ωB97X-D3(BJ) gives the product complex of the gas-phase oxygen transfer WO2Cl2 + CO → WOCl2 + CO2 (singlet) a relative entropy at 298 K and 1 bar (vs. separated reactants) of -146.3 J/(mol K), a d(W–C) of the additional bond between the reactants of 2.07 Å, a Mayer bond order of the additional W–C bond between the two reactants of 0.90 and a net charge of the first reactant fragment from Hirshfeld population analysis of 0.10 e.
ωB97X-D3(BJ) gives the product complex of the gas-phase abstraction PtCl2(CO)2 + H → PtCl(CO)2 + HCl (doublet) a relative entropy at 298 K and 1 bar (vs. separated reactants) of -47.0 J/(mol K), a net charge of the first reactant fragment from Hirshfeld population analysis of -0.10 e and a sum of atomic spin populations over the first reactant of 1.00.
ωB97X-D3(BJ) gives the reactant complex of the gas-phase ligand exchange Ru(EtCp)2 + AlH3 → RuH(EtCp) + AlH2(EtCp) (singlet) a relative entropy at 298 K and 1 bar (vs. separated reactants) of -138.4 J/(mol K) and a net charge of the first reactant fragment from Hirshfeld population analysis of 0.26 e.
ωB97X-D3(BJ) predicts that the reactant complex of the gas-phase oxidative addition Rh(C2H4)(acac) + SiH2Cl2 → RhH(SiHCl2)(C2H4)(acac) (singlet; acac: acetylacetonate) has a relative entropy at 298 K and 1 bar (vs. separated reactants) of -175.1 J/(mol K), a d(Rh–Cl) of the additional bond between the reactants of 2.36 Å, a Mayer bond order of the additional Rh–Cl bond between the two reactants of 0.46, a d(O–Si) of the additional bond between the reactants of 2.17 Å, a Mayer bond order of the additional O–Si bond between the two reactants of 0.28 and a net charge of the first reactant fragment from Hirshfeld population analysis of 0.04 e.
ωB97X-D3(BJ) gives the reactant complex of the gas-phase oxidative addition Ir(acac)(CO) + H2O → IrH(acac)(OH)(CO) (singlet; acac: acetylacetonate) a relative entropy at 298 K and 1 bar (vs. separated reactants) of -144.2 J/(mol K) and a net charge of the first reactant fragment from Hirshfeld population analysis of -0.24 e.
ωB97X-D3(BJ) gives the reactant complex of the gas-phase protolysis Ru(EtCp)(dmpd) + HCOOH → Ru(EtCp)(HCOO) + Hdmpd (singlet; Hdmpd: 2,4-dimethyl-1,3-pentadiene, dmpd: 2,4-dimethylpentadienyl) a relative entropy at 298 K and 1 bar (vs. separated reactants) of -163.1 J/(mol K) and a net charge of the first reactant fragment from Hirshfeld population analysis of 0.08 e.
ωB97X-D3(BJ) gives the reactant complex of the gas-phase reaction Al(CH3CH(CH3)O)(CH3)2 + B(OH)(OSiH3)2 → Al(OB(OSiH3)2)(CH3CH(CH3)O)(CH3) + CH4 (singlet; second reactant: a molecular model of boron's hydroxyl; surface modeled: silica) a relative entropy at 298 K and 1 bar (vs. separated reactants) of -218.1 J/(mol K), a d(O–B) of the additional bond between the reactants of 1.53 Å, a Mayer bond order of the additional O–B bond between the two reactants of 0.70 and a net charge of the first reactant fragment from Hirshfeld population analysis of 0.16 e.
ωB97X-D3(BJ) predicts that the pre-reactive complex for gas-phase ligand exchange between TiCl$_4$ and SiH$_3$N(CH$_3$)$_2$ to give Ti(N(CH$_3$)$_2$)Cl$_3$ and SiH$_3$Cl (singlet) has a relative entropy at 298 K and 1 bar (vs. separated reactants) of -182.8 J/(mol K) and a net charge of the first reactant fragment from Hirshfeld population analysis of -0.16 e.
ωB97X-D3(BJ) gives the gas-phase Mo(CO)5···Si(OH)(OSiH3)3 prereaction complex leading to MoH(OSi(OSiH3)3)(CO)5 (singlet; second reactant: a molecular model of a lone silanol; surface modeled: silica) a relative entropy at 298 K and 1 bar (vs. separated reactants) of -193.4 J/(mol K) and a net charge of the first reactant fragment from Hirshfeld population analysis of -0.11 e.
ωB97X-D3(BJ) gives the product complex of the gas-phase ligand exchange Rh(CH2CHCH2)3 + SiCl4 → Rh(CH2CHCH2)2Cl + SiCl3CH2CHCH2 (singlet) a relative entropy at 298 K and 1 bar (vs. separated reactants) of -163.5 J/(mol K) and a net charge of the first reactant fragment from Hirshfeld population analysis of 0.35 e.
ωB97X-D3(BJ) gives the pre-reaction complex of the gas-phase oxidative addition Co(CO)$_2$(NO) + NH$_3$ → CoH(NH$_2$)(CO)$_2$(NO) (singlet) (remark: spin-contaminated) a relative entropy at 298 K and 1 bar (vs. separated reactants) of -141.1 J/(mol K), a net charge of the first reactant fragment from Hirshfeld population analysis of -0.25 e and a magnitude of the net spin population on the first reactant's atoms of 0.02.
ωB97X-D3(BJ) gives the reactant complex of the gas-phase abstraction Ru(C2H5)Cp(CO)2 + OH → Ru(C2H4)Cp(CO)2 + H2O (doublet) a relative entropy at 298 K and 1 bar (vs. separated reactants) of -117.2 J/(mol K), a net charge of the first reactant fragment from Hirshfeld population analysis of 0.03 e and a sum of atomic spin populations over the first reactant of 0.04.
ωB97X-D3(BJ) gives the reactant complex of the gas-phase oxidative addition Ir(MeCp) + SiH2Cl2 → IrH(SiHCl2)(MeCp) (triplet) a relative entropy at 298 K and 1 bar (vs. separated reactants) of -162.4 J/(mol K), a d(Ir–Cl) of the additional bond between the reactants of 2.39 Å, a Mayer bond order of the additional Ir–Cl bond between the two reactants of 0.47, a net charge of the first reactant fragment from Hirshfeld population analysis of 0.08 e and a sum of atomic spin populations over the first reactant of 1.53.
ωB97X-D3(BJ) predicts that the pre-reaction complex of the gas-phase ligand exchange Nb(CH$_3$)$_3$Cl$_2$ + SiH$_2$Cl$_2$ → Nb(CH$_3$)$_2$Cl$_3$ + SiH$_2$ClCH$_3$ (singlet) has a relative entropy at 298 K and 1 bar (vs. separated reactants) of -144.0 J/(mol K) and a net charge of the first reactant fragment from Hirshfeld population analysis of -0.01 e.
ωB97X-D3(BJ) gives the reactant complex of the gas-phase abstraction BCl3 + SiCl3 → BCl2 + SiCl4 (doublet) a relative entropy at 298 K and 1 bar (vs. separated reactants) of -167.0 J/(mol K), a d(B–Si) of the additional bond between the reactants of 2.27 Å, a Mayer bond order of the additional B–Si bond between the two reactants of 0.47, a net charge of the first reactant fragment from Hirshfeld population analysis of -0.13 e and a sum of atomic spin populations over the first reactant of 0.54.
ωB97X-D3(BJ) gives the product complex of the gas-phase protolysis CoCp(CO)2 + HI → CoI(CO)2 + CpH (singlet) a relative entropy at 298 K and 1 bar (vs. separated reactants) of -162.1 J/(mol K) and a net charge of the first reactant fragment from Hirshfeld population analysis of 0.23 e.